the gas-phase dissociative ionization e⁻ + PH2(OiPr) → PH2 + OiPr⁺ (rearranged) + 2 e⁻ was studied in r2SCAN-D4//ωB97X-D3(BJ) (remark: not checked against measurements), where its thermochemical threshold energy at 0 K equals 8.79 eV.